DFT results

compound; symmetry; case; functional; remark; result; lab value
InGa2AlSb4; P1; P1 order with 56% unlike pairs; MACE-MPA-0 (machine-learned potential); -; E − E(Cm ordering) 1.596 meV per atom; -
SrPbZr2O6; Pmm2; -; DFT-LDA; -; "ρ 6.807 g cm⁻³; a-axis length 4.078 Å; b 8.196 Å; lattice constant c 4.184 Å; average Sr-site bond length (12 nearest neighbors) 2.894 Å"; -
Y2Sc3Al2N7; R3m; -0.5% biaxial strain in the (0001) plane; GGA-PBEsol; -; strain along the (0001) plane normal 0.217 %; -
Ba2MnVO6; Pmm2; +3% biaxial strain in the (001) plane; GGA-PBEsol; -; "first-shell Mn bond distance (max.) 2.131 Å; strain along the (001) plane normal -2.253 %"; -
ordered Mg0.75Cd0.125Zn0.125O; C2/m; +2.25% uniaxial strain along [100]; MACE-MPA-0 (machine-learned potential); -; cell volume per atom 10 Å³ per atom; -
ordered Zn0.25Cd0.75Te; P-43m; -1.2% uniaxial strain along [110]; DFT-LDA; -; "ρ 6.038 g cm⁻³; average nearest-neighbor distance 2.674 Å; shortest center-to-vertex distance in the Zn coordination polyhedron 2.614 Å; first-shell Zn bond distance (max.) 2.620 Å; ⟨ε⊥⟩ 0.398 %"; -
Mg2PI; P3m1; -; PET-OMAD-S (machine-learned potential); -; E_form -0.6 eV atom⁻¹; -
LiMgPdAu; F-43m; -; GGA-PBEsol; "doubtful; without LO-TO splitting"; highest phonon wavenumber at q = 0 (without LO–TO splitting) 432 cm^-1; -
corundum V2O3; R-3c; -; rSCAN; doubtful: it includes the strain energy of another functional's geometry; E_form -2.6 eV atom⁻¹; formation enthalpy -1226 kJ/mol (298 K)
LiBPbO4; I-4; on the lattice of LiBGeO4; mBJ; -; calculated energy band gap 3.1 eV; -
TbAs; Fm-3m; +1% uniaxial strain along [110], other dimensions held; r²SCAN; -; calculated energy band gap 0.0 eV; -
Zn3Sc2O6; R3m; -; SevenNet-l3i5 (machine-learned potential); without LO-TO splitting; highest phonon wavenumber at q = 0 (without LO–TO splitting) 646 cm^-1; -
Gd4Co3Ga16; P4/mmm; -; PBE+U; -; largest on-site spin moment 6.920 μB; -
cubic BaSnO3; Pm-3m; -; GW (G0W0@PBE); -; calculated energy band gap 2.1 eV; band gap 3.1 eV (perovskite)
WAs2; P6222; -; GGA-PBEsol; -; cell volume per atom 16 Å³ per atom; -
Li3CaMnN3; R-3; -; r²SCAN; -; "reciprocal of the direction-averaged inverse hole effective mass 3.228 m_0; largest on-site spin moment 1.907 μB"; -